First-principles data

## tetragonal Pd19Tl5 (space group P4/mmm)
r²SCAN results
shear modulus: 41 GPa
Young's modulus: 114 GPa

## CrB-type RhTh
r²SCAN results
shear modulus: 23 GPa
Young's modulus: 64 GPa

## Ba5Sn4O13 (space group I4/mmm)
r²SCAN results
shear modulus: 80 GPa
Young's modulus: 202 GPa

## monoclinic AlAs3In2 (space group Cc)
r2SCAN+rVV10 results
shear modulus: 33 GPa
Young's modulus: 86 GPa